First-principles data

formula  space group  theory  remark  result
PaNI  #166  HSE06  -  calculated Eg^dir 0.75 eV
EuSbF8  #11  HSE06  -  calculated Eg^dir 4.64 eV
RbRaNbS4  #11  HSE06  -  calculated Eg^dir 3.27 eV; calculated band gap with SOC 3.23 eV; calculated smallest same-k valence-to-conduction gap with SOC 3.27 eV
Cs3PrHo2S6  C2/m  HSE06  4f levels left out  calculated Eg^dir 3.31 eV